Simulation summary

DFT-r2SCAN gives the (0001) facet of rhombohedral TlLaSe2 (R-3m) (remark: may be polar) a surface energy σ of 0.7 J/m2.
DFT-r2SCAN predicts that the (110) facet of A15 Mo3Al has a surface energy σ of 3.0 J/m2.
r2SCAN+rVV10 gives the (10-1) facet of monoclinic BiScSe3 (P21/m) a surface energy σ of 0.4 J/m2.
DFT-r2SCAN predicts that the (100) surface of HfNb3C4 (Pm-3m) has a surface energy σ of 1.6 J/m2.
DFT-r2SCAN predicts that the (11-20) facet of hexagonal CdTe (P63mc) has a surface energy σ of 0.3 J/m2.
DFT-r2SCAN predicts that the (2-1-16) facet of rhombohedral Y8ZrN6 (R-3) has a surface energy σ of 1.1 J/m2.
DFT-r2SCAN predicts that the (111) facet of orthorhombic TiW (Cmmm) has a surface energy σ of 2.5 J/m2.
r2SCAN+rVV10 gives the (10-1) surface of CsAuCl4 (C2/c) a surface energy σ of 0.2 J/m2.